Within RPBE//r²SCAN+rVV10, the reaction C2H2(g) → C2H2* (addition to dangling bonds; one C atom bonds to each site) at the two atoms of one dimer (bare Si and bare Si) on clean Si(001) 2×1 (2.36 nm² cell) (remark: not checked against measurements) is found to have a reaction energy ΔE, separated reactants → product of -2.34 eV. Within rev-vdW-DF2, the reaction Ti(CH3NCH2)(N(CH3)2)2(Cp)* → Ti(N(CH3)2)2(Cp)* + CH3NCH2* on Al-terminated Al3Ti(110) (remark: this method puts whole depositions too far uphill) is found to have a reaction energy with each species adsorbed separately of -1.08 eV. The reaction AlMe2(OiPr) → AlC4H10O* + CH3* (AlMe2(OiPr) = isopropoxodimethylaluminium) on pristine W(110) (1.13 nm² cell) was studied in r²SCAN+rVV10 (remark: not checked against measurements), where its energy change from isolated reactants to adsorbed products, surface annealed equals -3.46 eV. Within r²SCAN+rVV10, the reaction O-H* + HfCl4 → O-HfCl3* + HCl at a full inhibitor layer of (dimethylamino)trimethylsilane (bound by SiMe3(NMe2) + H* → SiC3H9* + C2H7N; 2.7 per nm²) on a-WO₃ surface (4.1 OH nm⁻²) representing the native oxide of tungsten (1.46 nm² cell) (remark: not checked against measurements; one patch of a glass that a learned potential made) is found to have an overall reaction energy, separated reactants to separated products of 1.08 eV. The reaction Si-N + H2 → Si-H + H-N of one molecule with one Si-N bond in a-Si₃N₄ (at one 1.79 Å bond picked for a low transition state, with the attacked Si bonded to 4 N, and the leaving N to 3 Si at angles of 108° and 123° to the bond) was studied in PBE0-D3(BJ) on r²SCAN+rVV10 geometries (remark: the same calculation in r2SCAN+rVV10 missed its lab check on reaction energies; a learned potential made the glass), where its ΔE_r with respect to the isolated gas molecule and the empty glass host (exothermic if < 0) equals -0.27 eV. the conversion of Al(CH₃CH(CH₂)CH₃)2 and TaBr₅ into Al(CH₃CH(CH₂)CH₃)2Br and TaBr₄ (all adsorbed) on the aluminum-terminated (110) face of Al₃Ta was studied in RPBE//rev-vdW-DF2 (remark: this method puts whole depositions too far uphill), where its reaction energy with each species adsorbed separately equals -1.33 eV. Within RPBE//rev-vdW-DF2, the reaction TaNF* → TaN* + F* on N-terminated ε-TaN(10-11) (remark: this method puts whole depositions too far uphill) is found to have a reaction energy with each species adsorbed separately of 0.31 eV. Within r²SCAN+rVV10//rev-vdW-DF2, dissociation of adsorbed Si₂Cl₆ into 2 adsorbed SiCl₃ on the Si-terminated Mo₅Si₃(110) surface (remark: not checked against measurements) is found to have a reaction energy with each species adsorbed separately of -1.78 eV.